DFT results

[HSE12s] Cd8Se3Te5 (space group Cm), Hg substituting for Cd (site 5 of 5), 1 in 16: computed largest energy gap near the Fermi level = 1.327 eV, computed electronic gap between occupied and empty levels = 1.327 eV
[rev-vdW-DF2] Y3Rh2PdIn3 (space group P-62m) (remark: doubtful: it includes the strain energy of another functional's geometry): enthalpy of formation = -0.78 eV/atom
[r2SCAN meta-GGA] SrNiCuSi (space group P-6m2), (11-20) surface plane, 8.1 Å film: E_surf = 1.20 J m-2
[HSEsol+SOC] ordered GeS0.5Te0.5 (space group P21/m): computed band gap Eg = 0.73 eV
[HSE06 hybrid DFT] Hf3Zr2CN4 (space group C2/m), substitutional Pb on the Zr site (Pb_Zr), 1 in 6: substitution energy E_sub = 7.49 eV
[WC] ordered Zn0.5Mg0.25Cd0.25S0.75Se0.25 (space group Pm): V/N = 22.1 Å^3/atom
[r2SCAN+SOC] Mg3Au2Zn4 (space group C2/m), (010) surface, 8.5 Å film (remark: doubtful): D(E) averaged from about 0.2 eV below to about 0.2 eV above EF = 0.440 states/eV per atom
[r2SCAN meta-GGA] MnV3Cr3Ru (space group Pmmm) (remark: doubtful: a missing or small moment may come from starting with too little spin, or none): enthalpy of formation = -0.03 eV/atom
[DFT (PBEsol)] CaMg5Se6 (space group P31m): me* = 0.20 m0
[r2SCAN meta-GGA] FrPbSb (space group C2/m), (010) surface plane, 9.2 Å film: ionization potential (IP) = 2.97 eV
[r2SCAN meta-GGA] LaY3S6 (space group P21/m): V/N = 24.1 Å^3/atom
[vdW-DF3-opt2] Hf4Sb2AsP, (11-20) film, about 8 Å thick, with Bi for the outermost P: WF = 4.38 eV
[r2SCAN meta-GGA] Pd12GaSb3 (space group P4/mmm): D(E) averaged from about 0.4 eV below to about 0.4 eV above EF = 0.446 states/eV per atom
[r2SCAN meta-GGA] YRu4Sn6 (space group I-42m), substitutional Bi on the Sn site (Bi_Sn) (site 1 of 2), 1 in 18: D(E) averaged from about 0.4 eV below to about 0.4 eV above EF = 0.500 states/eV per atom
[HSE06 hybrid DFT] Zn2Al3 (space group P-3m1), (11-20) surface plane, 9.8 Å film: D(E) averaged from about 0.2 eV below to about 0.2 eV above EF = 0.343 states/eV per atom
[DFT (PBEsol)] Mg2Pd3Zn (space group P4/mmm), (110) surface plane, 6.3 Å film: D(E) averaged from about 0.2 eV below to about 0.2 eV above EF = 0.447 states/eV per atom